First-principles data

Compound	Space group	Theory	Magnetic moment [μB/atom]
LiTaMnAs (lithium tantalum manganese arsenide)	F-43m	DFT-r2SCAN	0.00
RbSbTe2	R-3m	r2SCAN+rVV10	0.00
Zr4CON2	R-3m	DFT-r2SCAN	0.00
MgInBr3 (magnesium indium bromide)	R-3	r2SCAN+rVV10	0.00